Calculated properties

compound  space group  system  method  remark  result
BaMgSi  P4/nmm  -  rev-vdW-DF2  -  calculated band-gap energy 0.00 eV
InSb  -  thin film exposing the (100) face, thickness ≈ 12 Å, As substituted for the outermost Sb  DFT (PBEsol)  -  density of states N(E) averaged over approximately EF ± 0.2 eV 0.447 states/eV per atom
β-NaS(112̄0)  -  6.7-Å-thick slab  PET-MAD-S 1.6 (machine-learned potential)  -  γ_surf 0.50 J/m2
Ag₂O  -  thin film exposing the (111) face, thickness ≈ 11 Å, S substituted for the outermost O  HSE06+D3(BJ)  -  ionization energy 5.94 eV
PtTe  R3̄m  2D sheet, 1 ML  r2SCAN+D3(BJ)  -  enthalpy of formation -0.22 eV per atom
PdNb2S6  -  sheet  r2SCAN meta-GGA  -  electron work function 5.73 eV
marcasite-type RuP₂  Pnnm  cobalt substitutional on ruthenium, 1/8 substitution  DFT (PBE)  doubtful: the moment doesn't fit the electron count, so bands are partly filled on this k-mesh  net spin magnetic moment per cell 0.852 μ_B; maximum local spin moment 0.544 μ_B
HfSnS₂Se₂  Pm  -  PET-OMAD-S+D3(BJ) (machine-learned potential)  -  bulk modulus 43 GPa
BaSr2Ti3O9  P-3m1  -  DFT (PBE)  -  unit cell dimension a 5.614 Å; c 6.870 Å; density ρ 5.314 g/cm³; average nearest-neighbour interatomic distance 2.143 Å; average distance d_avg from Ti to the 6 nearest atoms 1.984 Å
SrSiN₂  Cmce  -  revPBE+D3(BJ)  -  electron band mass 0.44 m_e
CsICl₂(112̄0)  R3̄m  9.0-Å-thick slab  HSE06@PBE  -  ionization energy 6.37 eV
Cu2Sb-type MnAlGe(100)  -  9.6-Å-thick slab  DFT (PBEsol)  -  density of states N(E) averaged over approximately EF ± 0.2 eV 0.559 states/eV per atom; spin polarization near the Fermi level -16.07 %; maximum local spin moment 2.514 μ_B